First-principles data

Calculations on Pd$_{\mathrm{Zr}}$ in monoclinic zirconia (net spin moment: 2 μB for charge +2, 1 μB for charge +1, metastable defect configuration for charge +1) with DD-r2SCAN (remark: the same atoms are lower as another defect) yield a mass-weighted displacement ΔQ between the charge states (+2/+1) of 2.67 amu^½ Å and a largest displacement of an atom between the charge states (+2/+1) of 0.17 Å.

With ωB97M-V/SMD//B3LYP-D4 with no outer waters, we obtain for the aqueous complexation of [MoO(OH)$_{3}$(H$_{2}$O)] by H$_{3}$PO$_{4}$ to produce [MoO(H$_{2}$PO$_{4}$)(OH)$_{2}$(H$_{2}$O)$_{2}$] (ligand, in any protonation state: phosphate) (remark: not checked against measurements, and ωB97M-V/SMD's mean absolute error on binding constants is 9.3 log units) a log10 of the equilibrium constant at 25 °C of 5.1 and a standard Gibbs energy of reaction at 25 °C of -29.2 kJ/mol.

Calculations on hexagonal ZnO (P63mc) with Bi substituting for 6.25% of the Zn atoms (2.6×10²¹ cm⁻³) (ordered neutral dopants, r2SCAN lattice parameters of the pristine host, site symmetry 3m) with r²SCAN (remark: not checked against measurements) yield a mean nearest-neighbor distance of Bi of 2.215 Å, a shortest nearest-neighbor distance of Bi of 2.194 Å, a longest nearest-neighbor distance of Bi of 2.278 Å, a displacement of Bi from the lattice site of 0.10 Å and a mean nearest-neighbor distance of the replaced atom in the undoped host of 1.973 Å.

Calculations on the etch step *Hf + *OH + HCl(g) → *Hf-Cl + H2O(g) (HCl turning OH into H2O) on amorphous HfO$_{2}$ surface with 6.7 OH nm⁻² (surface area of 1.19 nm² per cell) with rev-vdW-DF2//r2SCAN+rVV10 (remark: not checked against measurements; a barrierless path may exist; a higher saddle may lie on the way; a lower path may exist; one patch of a glass that a learned potential made; the saddle covers only a later part of the step; the saddle covers only part of the step) yield a reverse barrier (from the adsorbed products) of 0.07 eV.

Calculations on the reaction N2H4 → NHNH2* + H* (dissociative adsorption) on unpassivated Al(111) surface (A = 1.10 nm² per surface cell) with transition-state theory on rev-vdW-DF2//r2SCAN+rVV10 (remark: r2SCAN+rVV10 missed its lab check on barriers) yield a log10 of the rate of crossing the barrier in s⁻¹ (from the gas at 1 Torr, per free site, 100 °C) of 2.6, a log10 of the rate of crossing the barrier in s⁻¹ (from the gas at 1 Torr, per free site, 200 °C) of 2.3, a log10 of the rate of crossing the barrier in s⁻¹ (from the gas at 1 Torr, per free site, 300 °C) of 2.1, a log10 of the rate of crossing the barrier in s⁻¹ (from the gas at 1 Torr, per free site, 400 °C) of 2.1, a log10 of the rate constant of crossing the barrier in s⁻¹ (from the adsorbed state, 100 °C) of 2.8 and a log10 of the rate constant of crossing the barrier in s⁻¹ (from the adsorbed state, 200 °C) of 4.7.

Calculations on the ligand transfer F* + SiI4 → I* + SiFI3, which hands I to a top La atom (originally bonded to 9 F) on LaF$_{3}$(0001) facet (surface area of 1.33 nm² per cell) with ωB97M-V//r2SCAN+rVV10 (remark: not checked against measurements; other bonds change too) yield a reaction energy (from the separated reactants to the separated products) of -0.80 eV, a reaction energy (from the separated reactants to the adsorbed products, before desorption) of -1.71 eV and a desorption energy of the gaseous product of 0.91 eV.

With r2SCAN ΔSCF on r2SCAN+rVV10 geometries, we obtain for a surface Ti atom (bonded to 5 O, and to O of the adsorbate; 2.7 Å below the adsorbate-free surface's top heavy atom; one of 2 alike) beside intact adsorbed RuO4 on chlorinated rutile TiO2(110), with 2.6 terminal Cl and 2.6 bridging Cl per nm² (coverage 0.87 per nm²) (remark: its lab check passed, but had no case like this; the substrate's Ti line converged slowly; less sure for a transition metal in a compound) an initial-state part of the Ti 2p3/2 shift (relative to the substrate's own line) of -0.27 eV.

Calculations on Ru(dmpd)2 adsorbed on Ru(10-15) precovered with 5.9 NH per nm² (1.69 nm² cell, dmpd: 2,4-dimethylpentadienyl) with optB88-vdW//rev-vdW-DF2 (remark: the same calculation in rev-vdW-DF2 missed its lab check on clean surfaces; the layer rearranges into a higher form than its reference, and a lower one may exist; an adsorbed state may be short-lived; the search may have missed a lower arrangement of the layer) yield a change in adsorption energy from the clean surface (positive if weaker) of 2.70 eV.

With one-shot HSE06 on r2SCAN+rVV10 orbitals and geometries, we obtain for a Pca2_1 HfO$_{2}$ (111) slab in vacuum (6 cation layers) (polar axis c, with 1 × (OH⁻ added on the positive face and H⁺ added on the negative face), doped with 1 La for Hf and 1 interstitial H per 45 Å² cell, dopants in the outermost cation layer at the polarization's negative face) (remark: the same calculation in r2SCAN+rVV10 missed its lab check) a segregation energy from the film's middle (negative if favorable) of -2.408 eV per La.

Calculations on the reaction Si-OH + HBr → Si-Br + H2O of one molecule with one Si-OH bond in Si$_{36}$O$_{75}$H$_{6}$ model of amorphous SiO$_{2}$ with a 1:6 OH-to-Si ratio (attack on the Si of one SiO4 unit, at a 1.62 Å bond selected for a low-lying product, leaving O attached to 1 H and 1 Si at an angle of 118°) with transition-state theory on r2SCAN+rVV10 (remark: not checked against measurements; the glass is a bond-switching model; rough, as the saddle's unstable mode wasn't resolved; no tunnelling or back reaction) yield a log10 of the prefactor in s⁻¹ (including the zero-point term, 25 °C) of 9.7, a log10 of the rate constant in s⁻¹ (once the molecule is beside the bond, 400 °C) of 0.7, a log10 of the rate per bond in s⁻¹ (in equilibrium with the gas at 1 bar, 400 °C) of -2.5, a log10 of the prefactor in s⁻¹ (including the zero-point term, 400 °C) of 10.5, a log10 of the rate constant in s⁻¹ (once the molecule is beside the bond, 900 °C) of 5.0 and a log10 of the rate per bond in s⁻¹ (in equilibrium with the gas at 1 bar, 900 °C) of 0.4.

With PBEsol ΔSCF on r2SCAN+rVV10 geometries, we obtain for a Ni atom (in C5H5Ni; bonded to 5 C, and to N of the surface) of reacted NiCp2 (split into C5H5Ni (on N) and C5H5 (on Ti)) on bare TiN(100) (coverage 0.86 per nm²) (remark: its lab check passed, but had no case like this; its calibration, in a metal, may not carry over; other products may be lower; less sure for a transition metal in a compound) a core-level Ni 2p3/2 binding energy (from the Fermi level, calibrated to one measured line) of 852.74 eV.

With r2SCAN (VASP), we obtain for Sn replacing P at the coherent twin interface with (111) twin plane in boron phosphide (space group F$\bar{4}$3m) (rotation twin, q = -1) a Bader charge of Sn (on the site nearest the fault plane) of 0.7 e, a shortest Sn-B distance (on the site nearest the fault plane) of 2.174 Å, a displacement of Sn off its site (on the site nearest the fault plane) of 0.01 Å, a Bader charge of Sn (far from the fault) of 0.7 e, a shortest Sn-B distance (far from the fault) of 2.171 Å and a displacement of Sn off its site (far from the fault) of 0.00 Å.